formula & space group & case & method & remark & result \\
\hline
ScBiRu$_{2}$O$_{6}$ & #146 & neutral O$_{i}$, supercell of 30 atoms & GGA-PBEsol & doubtful: the average over energy may be far from the value at the Fermi level itself, and can even change the other way & DOS within ~0.4 eV of E$_{F}$ 0.555 states/eV per atom \\
CuCd$_{2}$GaS$_{4}$ & #8 & neutral Cd$_{Ga}$, supercell of 32 atoms & r2SCAN+D4 & doubtful & total spin moment per cell 0.187 μ_B; maximum local spin moment 0.094 μ_B \\
Pt$_{4}$Cu$_{3}$Sn & #139 & (100)-oriented surface, film thickness 10.0 Å & HSE & - & work function φ 4.85 eV \\
Y$_{3}$Pt$_{2}$Ni & #123 & (110)-oriented surface, film thickness 12.1 Å & r²SCAN & - & surface formation energy 1.12 J m-2 \\